{"compound": "BN", "space_group": "F-43m", "system": "H on N's site, charge -2, H relaxed off the site, like an interstitial beside a vacancy", "method": "DFT (r2SCAN)", "off-center displacement of H [Å]": 1.94}
{"compound": "cubic BAs", "space_group": "F-43m", "system": "H on As's site, charge -1, 1 unpaired electron, H relaxed off the site", "method": "DFT (r2SCAN)", "off-center displacement of H [Å]": 0.93}
{"compound": "zinc-blende GaSb", "space_group": "F-43m", "system": "H on Sb's site, charge -2, H relaxed off the site, like an interstitial beside a vacancy", "method": "DFT (r2SCAN)", "off-center displacement of H [Å]": 1.29}
{"compound": "rutile tin dioxide", "space_group": "P4₂/mnm", "system": "H_{O} defect, q = +1", "method": "DFT (r2SCAN)", "off-center displacement of H [Å]": 0.01}